First-principles data

r2SCAN+D3(BJ) predicts that a two-dimensional structure of Pt3VS2Se6 [Pm, #6] (2L) has a magnetic moment of 0.08 μB per atom.

DD-r2SCANH predicts that Sn2RbCsO3 [R-3m, #166] has a calculated largest energy gap near the Fermi level of 2.703 eV and a calculated electronic gap between occupied and empty levels of 2.703 eV.

PBEsol+DMFT predicts that the As_Mn^0 defect in Ru2MnAs [P4/mmm, #123] (periodic cell with 32 atoms) has a largest long-lived d-shell local moment in the paramagnetic state of 3.637 μB and a maximum instantaneous local moment of a d shell of 3.790 μB.

r²SCAN gives the (11-20) surface of KAsSeO6 [P312, #149] (4.8 Å slab) a surface energy σ of 0.43 J/m².

PBEsol predicts that the V_S^0 defect in YSO [Cmce, #64] (36-atom supercell, referenced to the pure elements) (remark: doubtful: it relaxed to a cell whose proportions differ from the given one's by over 8%) has a formation enthalpy of 0.15 eV.

HSE06 predicts that the (001) surface of SrPS4 [P-1, #2] (14.9 Å slab) has a calculated minimum direct band gap of 3.704 eV.

MS0 gives the (100) surface of RbNbAsO5Cl [P4/nmm] (13.4 Å film) a calculated energy gap of 3.63 eV.

r2SCAN+D3(BJ)-ATM+SOC predicts that Ba5Sr2Au2 [P-3m1] (remark: doubtful: it includes the strain energy of another functional's geometry) has a formation enthalpy of -0.30 eV/atom.

PBEsol predicts that the Sn_In^0 defect in Sn2InAg5Au4 [P3m1, #156] (48-atom supercell, referenced to the pure elements) has a formation enthalpy of 0.14 eV.

vdW-DF-C09 gives the Zn_Mg defect in GaAuMg2Sr [I4mm, #107] (substituted fraction x = 1/10) (remark: doubtful: it includes the strain energy of another functional's geometry) an energy of substitution of 0.22 eV.

optB86b-vdW gives Bi substituting for Se (site 7 of 7) in a sheet of Sn4SSe7 (1 in 21) (remark: doubtful: it includes the strain energy of another functional's geometry) an energy of substitution of 1.53 eV.

r²SCAN gives the (10-10) surface of Al3RhLa3Ge2 [P-62m, #189] (18.7 Å slab) a surface energy σ of 0.98 J/m².

HSE06 gives the (100) surface of yttrium(III) telluride [Fddd, #70] (8.6 Å slab) a surface energy σ of 0.67 J/m².

r²SCAN predicts that Ga2MnTiY2B [Cm, #8] has a ρ of 5.350 g/cm^3, an average nearest-neighbour interatomic distance of 2.367 Å, a lattice parameter along the a axis of 11.50 Å, a b of 3.881 Å, a c-axis lattice parameter of 7.330 Å and a lattice parameter β (conventional cell) of 125.2 deg.

r2SCAN+rVV10 predicts that the (001) surface of Pb4CdS5 [I4/m] (5.9 Å film) has a surface energy σ of 0.29 J/m².

MACE-MPA-0 (machine-learned potential) gives Zr3HfO8 [Pm, #6] a polycrystalline transverse sound velocity of 3.233 km/s and a Debye temperature ΘD from the average sound velocity of 493.4 K.